Simulation summary

## dimethylaminosilane on a clean iridium (111) surface, coverage 0.98 per nm², reacted: split into SiC2H6N (on Ir) and 3 × H (on Ir), 3 Si-H bonds opened
r²SCAN+rVV10 results
shortest interfacial Si-Ir bond, adsorbate Si to substrate Ir: 2.29 Å
shortest interfacial H-Ir bond, adsorbate H to substrate Ir: 1.59 Å